Q: What does Boltzmann equation in PET-MAD, on a structure that the potential relaxed and DFT didn't, with Cd's mass set to 200.6 give for BeCd<sub>2</sub>Te<sub>3</sub> [Cmc2<sub>1</sub>] (temperature: 300, mass of: Cd, mass: 200.6)?
A: The MLIP-BTE ⟨κ<sub>l</sub>⟩ at room temperature with one element assigned a different mass is 3.17 W/m·K, the lattice thermal conductivity along the most conductive direction at room temperature from the Boltzmann transport equation (machine-learned potential, atomic mass of one element changed) is 3.53 W/m·K, the smallest principal value of the MLIP-based BTE lattice thermal conductivity tensor at room temperature with the mass of one element artificially altered is 2.66 W/m·K, the κ<sub>L</sub>,max/κ<sub>L</sub>,min at room temperature with the mass of one element altered (MLIP, BTE) is 1.33, the directionally averaged lattice thermal conductivity of the isotopically pure crystal at room temperature from the Boltzmann transport equation using a machine-learned interatomic potential, with a modified mass for one element is 3.23 W/m·K and the phonon ⟨Γ/ω⟩ at room temperature (MLIP, BTE, modified mass for one element) is 1.22 %.

Task: estimate the r2SCAN result for Pd<sub>5</sub>Mg<sub>2</sub>Sb [Pbam].
Answer: K<sub>0</sub> 133 GPa

Q: What does r2SCAN give for ordered Hf<sub>0.125</sub>Zr<sub>0.875</sub>(112) [Immm]?
A: The surface energy σ is 1.82 J m-2.

Q: What does HSE06 give for defect chalcopyrite Ga<sub>2</sub>MnS<sub>4</sub>?
A: The phonon MFP at 50% of cumulative κ<sub>L</sub> at room temperature from the HSE06 Boltzmann transport equation is 126.0 nm, the HSE06-BTE ratio of four-phonon to total scattering for heat-conducting modes at room temperature is 9.9 % and the bulk-normalised phonon thermal conductivity κ<sub>ph</sub>/κ<sub>ph</sub>,bulk at grain size d = 50 nm and T = 300 K (HSE06) is 32.9 %.